Computed values

Q: What does r2SCAN+rVV10 give for GdRbSSe [R3m, No. 160]?
A: The m_e* is 0.64 m_0.

Q: What does r2SCAN+U+rVV10 give for CuFeBr3Cl [P1]?
A: The m_e* is 29.00 m_0.

Task: estimate the r2SCAN+rVV10 result for LiVCl2F4 [I4/mmm].
Answer: m_e* 3.40 m_0

Q: What does r2SCAN+rVV10 give for beta-ReCl4 [P2/c]?
A: The m_e* is 20.00 m_0.

Task: estimate the r2SCAN+U result for CrF6KRb2 [I4/m, No. 87].
Answer: m_e* 8.40 m_0

Q: What does r2SCAN+rVV10 give for BaSrTeSe [R3m]?
A: The m_e* is 0.39 m_0.

Task: estimate the r2SCAN+rVV10 result for K3In3SnS8 [R-3m].
Answer: m_e* 0.47 m_0

Q: What does r2SCAN give for BrClN2Sr4 [P2/m, No. 10]?
A: The m_e* is 0.58 m_0.

Q: What does r2SCAN+rVV10 give for AlBi2BrS4 [C2/m, No. 12]?
A: The m_e* is 0.45 m_0.

Task: estimate the r2SCAN+rVV10 result for Cs3PrAc2Se6 [C2/m].
Answer: m_e* 0.52 m_0

Task: estimate the r2SCAN+rVV10 result for Bi2Na3ScSe6 [C2/m, No. 12].
Answer: m_e* 0.49 m_0

Q: What does r2SCAN give for Ce2HfN6Np [P2_1/c, No. 14]?
A: The m_e* is 46.00 m_0.

Task: estimate the r2SCAN+rVV10 result for C11H11BrS3Si [P-1, No. 2].
Answer: m_e* 0.98 m_0

Task: estimate the r2SCAN result for BeO7Si2Sr2 [P-42_1m, No. 113].
Answer: m_e* 0.47 m_0

Q: What does r2SCAN+U give for Co4InO8 [Cm, No. 8]?
A: The m_e* is 0.90 m_0.

Q: What does r2SCAN+U give for CoCuF6Rb2 [Cmmm, No. 65]?
A: The m_e* is 6.60 m_0.

Task: estimate the r2SCAN+rVV10 result for RbTiBr5 [Imm2].
Answer: m_e* 12.00 m_0

Task: estimate the r2SCAN+U result for Ac2CoO8Pu [P-1, No. 2].
Answer: m_e* 2.20 m_0

Q: What does r2SCAN give for SrGaCmO4 [I4mm, No. 107]?
A: The m_e* is 1.10 m_0.

Q: What does r2SCAN+rVV10 give for H8MoN2O4 [C2/m, No. 12]?
A: The m_e* is 4.30 m_0.

Q: What does r2SCAN+U give for Li6O12V5 [P1, No. 1]?
A: The m_e* is 2.30 m_0.

Task: estimate the r2SCAN result for Ba2CuMoO6 [C2/m, No. 12].
Answer: m_e* 14.00 m_0

Q: What does r2SCAN give for strontium stannate (SrSnO3) [Cmcm, No. 63]?
A: The m_e* is 0.35 m_0.

Task: estimate the r2SCAN+rVV10 result for Cl6CsScTl2 [R-3, No. 148].
Answer: m_e* 4.20 m_0

Task: estimate the r2SCAN+U result for MgCrSi2O6 [Pbca].
Answer: m_e* 19.00 m_0

Task: estimate the r2SCAN+rVV10 result for GdScCCl2 [P3m1].
Answer: m_e* 0.53 m_0

Q: What does r2SCAN+rVV10 give for AuCdCsSe2 [Cmme, No. 67]?
A: The m_e* is 0.37 m_0.

Q: What does r2SCAN give for AgNb3O8 [P2_1/c, No. 14]?
A: The m_e* is 4.70 m_0.

Task: estimate the r2SCAN+rVV10 result for Cl3SbSr3 [Pm-3m, No. 221].
Answer: m_e* 0.53 m_0

Task: estimate the r2SCAN+U result for O13Tl2V5 [I4mm, No. 107].
Answer: m_e* 3.40 m_0

Q: What does r2SCAN+rVV10 give for GeS6Sn3 [P2_1/m, No. 11]?
A: The m_e* is 1.10 m_0.

Q: What does r2SCAN+rVV10 give for NpRb2Sc2Se6 [C2/m, No. 12]?
A: The m_e* is 4.70 m_0.